Computed values

formula  symmetry  case  functional  volume [Å³ per atom]
indium lead antimonide (InPbSb)  P6₃mc  -  HSE06  32.1
ZrAgGa2  P4/mmm  at 3 GPa  PET-OMAD-S (machine-learned potential)  16.6